{"formula": "amorphous Zr54Hf27Al19 oxide", "xc": "r2SCAN+rVV10", "remark": "a learned potential made the glass", "density [g/cm³]": 6.268, "E-modulus [GPa]": 141, "mean cation coordination number": 6.13, "average bond length [angstrom]": 2.078, "energy of formation from the elements [eV per atom]": -3.60}
{"formula": "amorphous Si–B–Ba–O–N (23.8 at.% Si, 10.4 at.% B, 4.2 at.% Ba, 49.9 at.% O and 11.7 at.% N)", "xc": "r2SCAN+rVV10", "remark": "a learned potential made the glass", "density [g/cm³]": 2.727, "E-modulus [GPa]": 67.0, "mean cation coordination number": 4.09, "average bond length [angstrom]": 1.854, "energy of formation from the elements [eV per atom]": -2.52}
{"formula": "amorphous Hf–Mg–O (27.8 at.% Hf, 8.3 at.% Mg and 63.9 at.% O)", "xc": "r2SCAN+rVV10", "remark": "a learned potential made the glass", "density [g/cm³]": 8.568, "E-modulus [GPa]": 152, "mean cation coordination number": 6.11, "average bond length [angstrom]": 2.093, "energy of formation from the elements [eV per atom]": -3.60}
{"formula": "amorphous Si81B12Al7 oxynitride with 23% N", "xc": "r2SCAN+rVV10", "remark": "a learned potential made the glass", "density [g/cm³]": 2.416, "E-modulus [GPa]": 101, "mean cation coordination number": 3.86, "average bond length [angstrom]": 1.639, "energy of formation from the elements [eV per atom]": -2.41}
{"formula": "amorphous Si59Y24Al17 oxide", "xc": "r2SCAN+rVV10", "remark": "a learned potential made the glass", "density [g/cm³]": 3.212, "E-modulus [GPa]": 87.7, "mean cation coordination number": 4.64, "average bond length [angstrom]": 1.886, "energy of formation from the elements [eV per atom]": -3.22}
{"formula": "amorphous Si63B37 oxynitride with 45% N", "xc": "r2SCAN+rVV10", "remark": "a learned potential made the glass", "density [g/cm³]": 2.261, "E-modulus [GPa]": 95.0, "mean cation coordination number": 3.55, "average bond length [angstrom]": 1.603, "energy of formation from the elements [eV per atom]": -1.89}
{"formula": "amorphous Mg50Al28Si22 oxide", "xc": "a learned potential", "density [g/cm³]": 2.787, "atom density [atoms/nm³]": 83.13, "mean cation coordination number": 4.464}
{"formula": "amorphous Zr–Ti–Ba–O (17.5 at.% Zr, 12.3 at.% Ti, 5.3 at.% Ba and 64.9 at.% O)", "xc": "r2SCAN+rVV10", "remark": "a learned potential made the glass", "density [g/cm³]": 4.900, "E-modulus [GPa]": 99.3, "mean cation coordination number": 6.32, "average bond length [angstrom]": 2.200, "energy of formation from the elements [eV per atom]": -3.52}
{"formula": "amorphous Ta45Ti28Ge18Si9 oxide", "xc": "r2SCAN+rVV10", "remark": "a learned potential made the glass", "density [g/cm³]": 5.627, "E-modulus [GPa]": 84.5, "mean cation coordination number": 5.11, "average bond length [angstrom]": 1.885, "energy of formation from the elements [eV per atom]": -2.86}
{"formula": "WZr glass (atomic ratio W:Zr = 72:28)", "xc": "r2SCAN meta-GGA", "remark": "a learned potential made the glass", "density [g/cm³]": 14.37, "average CN": 12.7, "average bond length [angstrom]": 2.979, "energy of formation from the elements [eV per atom]": 0.313}
{"formula": "amorphous Si–Ca–O–N (23 at.% Si, 18.1 at.% Ca, 48.3 at.% O and 10.6 at.% N)", "xc": "r2SCAN+rVV10", "remark": "a learned potential made the glass", "density [g/cm³]": 2.855, "E-modulus [GPa]": 84.2, "mean cation coordination number": 4.91, "average bond length [angstrom]": 2.066, "energy of formation from the elements [eV per atom]": -2.84}
{"formula": "amorphous Al–La–O–N (22.5 at.% Al, 19.2 at.% La, 50.2 at.% O and 8.2 at.% N)", "xc": "r2SCAN+rVV10", "remark": "a learned potential made the glass", "density [g/cm³]": 4.860, "E-modulus [GPa]": 94.0, "mean cation coordination number": 5.34, "average bond length [angstrom]": 2.220, "energy of formation from the elements [eV per atom]": -3.16}
{"formula": "amorphous Si–Zn–O (24.8 at.% Si, 12.8 at.% Zn and 62.4 at.% O)", "xc": "r2SCAN+rVV10", "remark": "a learned potential made the glass", "density [g/cm³]": 2.994, "E-modulus [GPa]": 62.1, "mean cation coordination number": 3.96, "average bond length [angstrom]": 1.737, "energy of formation from the elements [eV per atom]": -2.59}
{"formula": "amorphous Zr–Te–O (12.7 at.% Zr, 20.7 at.% Te and 66.7 at.% O)", "xc": "r2SCAN+rVV10", "remark": "a learned potential made the glass", "density [g/cm³]": 5.186, "E-modulus [GPa]": 54.2, "mean cation coordination number": 4.82, "average bond length [angstrom]": 2.037, "energy of formation from the elements [eV per atom]": -2.05}
{"formula": "amorphous In–Al–Sn–Zn–O (13 at.% In, 11.5 at.% Al, 8.7 at.% Sn, 6.3 at.% Zn and 60.5 at.% O)", "xc": "r2SCAN+rVV10", "remark": "a learned potential made the glass", "density [g/cm³]": 5.651, "E-modulus [GPa]": 118, "mean cation coordination number": 5.12, "average bond length [angstrom]": 2.020, "energy of formation from the elements [eV per atom]": -2.14}
{"formula": "amorphous Si–O–N (37.4 at.% Si, 38.2 at.% O and 24.4 at.% N)", "xc": "r2SCAN+rVV10", "remark": "a learned potential made the glass", "density [g/cm³]": 2.713, "E-modulus [GPa]": 147, "mean cation coordination number": 4.00, "average bond length [angstrom]": 1.679, "energy of formation from the elements [eV per atom]": -2.11}